Formula, Symmetry, Theory, Distance between the nearest cobalt and chlorine atoms [Å], Distance between the nearest cadmium and chlorine atoms [Å], Distance between the nearest potassium and chlorine atoms [Å]
CdCl8Co2K, "P-1, no. 2", r2SCAN+U+rVV10, 2.20, 2.60, 3.41